DFT results

At the r2SCAN level, the Ti-Pt-Al compound TiPtAl [No. 190] shows a width of the energy range where the principal components of Re ε differ in sign of 0.00 eV and an absorptive part ε2 of the interband dielectric function averaged from 800 to 2500 nm of 38. At the r2SCAN level, the La-Pt-Zn compound LaPt2Zn [No. 59] shows a width of the energy range where the principal components of Re ε differ in sign of 0.31 eV and an absorptive part ε2 of the interband dielectric function averaged from 800 to 2500 nm of 25. According to r2SCAN, Pd2BiSb (palladium bismuth antimonide) [No. 57] has a width of the energy range where the principal components of Re ε differ in sign of 0.00 eV and an absorptive part ε2 of the interband dielectric function averaged from 800 to 2500 nm of 47. At the r2SCAN level, Mg6Pd2Sn [Immm] shows a width of the energy range where the principal components of Re ε differ in sign of 0.00 eV and an absorptive part ε2 of the interband dielectric function averaged from 800 to 2500 nm of 57. At the r²SCAN+rVV10 level, BaAg3S3 [P63/m] shows a width of the energy range where the principal components of Re ε differ in sign of 0.14 eV and an absorptive part ε2 of the interband dielectric function averaged from 800 to 2500 nm of 6.3. At the r2SCAN level, the La-Y-Al compound LaYAl2 [No. 44] shows a width of the energy range where the principal components of Re ε differ in sign of 0.00 eV and an absorptive part ε2 of the interband dielectric function averaged from 800 to 2500 nm of 35. According to r2SCAN, the La-Sn compound La3Sn [No. 139] has a width of the energy range where the principal components of Re ε differ in sign of 0.00 eV and an absorptive part ε2 of the interband dielectric function averaged from 800 to 2500 nm of 46. According to r2SCAN, the La-Y-Ni-Ga compound LaY2Ni4Ga2 [No. 12] has a width of the energy range where the principal components of Re ε differ in sign of 0.00 eV and an absorptive part ε2 of the interband dielectric function averaged from 800 to 2500 nm of 37. According to r2SCAN, the Ba-Pt-Cu-Al compound BaPtCuAl [No. 160] has a width of the energy range where the principal components of Re ε differ in sign of 0.00 eV and an absorptive part ε2 of the interband dielectric function averaged from 800 to 2500 nm of 20. According to r2SCAN, the Ba-Mg compound BaMg12 [No. 139] has a width of the energy range where the principal components of Re ε differ in sign of 0.00 eV and an absorptive part ε2 of the interband dielectric function averaged from 800 to 2500 nm of 63. At the r2SCAN level, the Nb-Rh-Al compound NbRh4Al5 [No. 123] shows a width of the energy range where the principal components of Re ε differ in sign of 0.00 eV and an absorptive part ε2 of the interband dielectric function averaged from 800 to 2500 nm of 31. At the r2SCAN level, the Mg-Rh-In compound MgRhIn3 [No. 63] shows a width of the energy range where the principal components of Re ε differ in sign of 0.00 eV and an absorptive part ε2 of the interband dielectric function averaged from 800 to 2500 nm of 49. According to r2SCAN, LaNiAl9 [P63/mmc] has a width of the energy range where the principal components of Re ε differ in sign of 0.00 eV and an absorptive part ε2 of the interband dielectric function averaged from 800 to 2500 nm of 80. At the r2SCAN level, Mg2WB6 (magnesium tungsten boride) [No. 191] shows a width of the energy range where the principal components of Re ε differ in sign of 0.71 eV and an absorptive part ε2 of the interband dielectric function averaged from 800 to 2500 nm of 6.7. At the r2SCAN level, the Lu-Mg-Rh compound LuMg3Rh4 [No. 166] shows a width of the energy range where the principal components of Re ε differ in sign of 0.00 eV and an absorptive part ε2 of the interband dielectric function averaged from 800 to 2500 nm of 27. At the r2SCAN level, the Y-Pd-Al compound Y2PdAl [No. 123] shows a width of the energy range where the principal components of Re ε differ in sign of 0.00 eV and an absorptive part ε2 of the interband dielectric function averaged from 800 to 2500 nm of 20.